Formula & Space group & Case & Functional & Remark & Result & experiment \\
\hline
AuCo₂Hf₂ & P4/mbm, no. 127 & (100) surface plane, 3.5 Å film & LDA & doubtful & spin polarization ratio near the Fermi energy -29.53 % & - \\
ZrCoC & P-62m & (10-10) surface, 5.1 Å film & r2SCAN & doubtful & spin polarization ratio near the Fermi energy -38.93 % & - \\
fluorite-type Sn₂Pt & - & point defect Cr(Pt), 1 in 8 & revTPSS & doubtful & spin polarization ratio near the Fermi energy -3.87 % & - \\
Ba₂DyNbO₆ (barium dysprosium niobate) & Fm3̄m, no. 225 & point defect Mo(Nb), 1 in 4 & PBEsol & - & spin polarization ratio near the Fermi energy -93.70 %; net spin magnetisation per cell 19 μB & - \\
WCoNi2 & I4/mmm & (100) surface, 5.2 Å film & HSE06 & - & spin polarization ratio near the Fermi energy -8.62 %; largest local magnetic moment (spin contribution) 1.983 μB & - \\
Ni₉ZrMg₂ & R3̄m, no. 166 & point defect Ti(Zr), 1 in 4 & vdW-DF2 & doubtful & spin polarization ratio near the Fermi energy -0.45 %; net spin magnetisation per cell 0.245 μB; largest local magnetic moment (spin contribution) 0.008 μB & - \\
Ga₄NiCo₂Ir & R3̄m, no. 166 & (112̄0) surface plane, 4.1 Å film & r2SCAN & doubtful & spin polarization ratio near the Fermi energy 14.86 % & - \\
Cd₂EuSb₂ & P3̄m1, no. 164 & (0001) surface plane, 14.9 Å film & PBEsol & - & spin polarization ratio near the Fermi energy 95.59 %; largest local magnetic moment (spin contribution) 6.879 μB & - \\
LiFeO₂ (lithium iron(III) oxide) & Cmcm, no. 63 & - & PBEsol & doubtful & spin polarization ratio near the Fermi energy 14.04 %; largest local magnetic moment (spin contribution) 3.630 μB & LiFeO2 (tetragonal, I41/amd): ordered moment = 4.5 μB (for Fe, 77 K) \\
CePd2Al3In5 & Cm & - & PBEsol & - & spin polarization ratio near the Fermi energy 52.25 %; largest local magnetic moment (spin contribution) 0.826 μB; energy relative to the composition-weighted average of CePd₂Al₈ and CePd₂In₈ in their C2/m forms 34.99 meV atom⁻¹ & - \\
InCoF6 & R-3 & - & r²SCAN+rVV10 & doubtful: the cell's symmetry or starting geometry may have kept it from a lower structure & spin polarization ratio near the Fermi energy -99.97 % & - \\
Al₃MnBa & Pm3̄m, no. 221 & neutral point defect V(Al), 40-atom cell & HSE06 & - & spin polarization ratio near the Fermi energy 4.99 % & - \\
Co2Cu5 & R-3m & (11-20) surface, 5.0 Å film & r2SCAN & doubtful & spin polarization ratio near the Fermi energy -34.16 % & - \\
CoPtNi2 & I-4m2 & neutral N interstitial, 32-atom cell & r2SCAN & - & spin polarization ratio near the Fermi energy -65.60 %; largest local magnetic moment (spin contribution) 2.101 μB & - \\
Sn₆Ru₄Gd & I4̄2m, no. 121 & point defect Sb(Sn) (site 1 of 2), 16.7% Sb & MS-B86bl & - & spin polarization ratio near the Fermi energy -4.60 %; net spin magnetisation per cell 7 μB; largest local magnetic moment (spin contribution) 6.862 μB & - \\
BaFeRhP2 & I-4m2 & (100) surface, 3.8 Å film & HSE06 & doubtful & spin polarization ratio near the Fermi energy -43.14 % & - \\
Co2Te2ClBr & Pmm2 & neutral Te vacancy (site 2 of 2), 24-atom cell & rVV10 & - & spin polarization ratio near the Fermi energy -25.67 %; net spin magnetisation per cell 4.511 μB; largest local magnetic moment (spin contribution) 1.534 μB & - \\
Ti2FePtN & Cmmm & - & r2SCAN & - & spin polarization ratio near the Fermi energy -2.16 %; largest local magnetic moment (spin contribution) 2.557 μB & - \\
Cu₂NiCo₄ & R3m, no. 160 & (112̄0) surface plane, 4.9 Å film & PBEsol & doubtful & spin polarization ratio near the Fermi energy -65.42 % & - \\
AlCoIrV & F4̄3m, no. 216 & neutral point defect Ir(Al), 32-atom cell & r2SCAN & doubtful: the average over energy may be far from the value at the Fermi level itself, and can even change the other way & spin polarization ratio near the Fermi energy 54.67 % & - \\
Ni₃PtCo₂ & R3̄m, no. 166 & (0001) surface plane, 6.2 Å film & r2SCAN & doubtful & spin polarization ratio near the Fermi energy -79.93 % & - \\
Bi₂Mn₂Ba & I4/mmm, no. 139 & (100) surface plane, 6.8 Å film & r2SCAN & not the ground state; doubtful & spin polarization ratio near the Fermi energy 57.78 % & - \\
CaPdMnGe2 & I-4m2 & (100) surface, 8.3 Å film & LDA & doubtful & spin polarization ratio near the Fermi energy 0.14 % & - \\
Ti2Nb2In & - & (010) film, about 11 Å thick (on the ordered crystal's own axes), with Ga for the outermost In & r2SCAN & doubtful & spin polarization ratio near the Fermi energy 11.95 %; largest local magnetic moment (spin contribution) 1.288 μB & - \\
Pt₂B & P6₃/mmc, no. 194 & platinum-site vanadium, 1 in 16 & PBEsol & - & spin polarization ratio near the Fermi energy 11.26 % & - \\
L10 AuCu & P4/mmm & Co substituting for Cu, 1 in 16 & r²SCAN+rVV10 & doubtful & spin polarization ratio near the Fermi energy -13.87 % & - \\
A15 AlV₃ & - & point defect Mn(Al), 1 in 8 & r2SCAN & - & spin polarization ratio near the Fermi energy -13.18 % & - \\
CrMn2Ni & P4/mmm & - & r2SCAN & doubtful: the average over energy may be far from the value at the Fermi level itself, and can even change the other way & spin polarization ratio near the Fermi energy -7.23 % & - \\
fcc iridium & - & point defect Co(Ir), 3.7% Co & optB88-vdW & - & spin polarization ratio near the Fermi energy 0.86 % & - \\
cubic BaFeO3 & Pm-3m & - & HSE06 & doubtful & spin polarization ratio near the Fermi energy 98.92 % & - \\
Heusler Co₂FeGe & Fm3̄m, no. 225 & - & TM & doubtful & spin polarization ratio near the Fermi energy -59.52 % & - \\
Ti2ZrMoTe8 & P2/m & sheet, 1 layer & r2SCAN & not the ground state; doubtful & spin polarization ratio near the Fermi energy 37.17 % & - \\